DFT results

MgO, Li–Na complex (Li_Mg–Na_Mg), charge 0, spin 1, about C2v symmetry
functional: hybrid DFT (HSE06)
remark: HSE06, which gave the structure, may spread the hole too far
net unpaired spin on all lithium atoms combined: 0.00 electrons
net unpaired spin on all magnesium atoms combined: -0.04 electrons
net unpaired spin on all sodium atoms combined: 0.00 electrons
net unpaired spin on all oxygen atoms combined: 2.03 electrons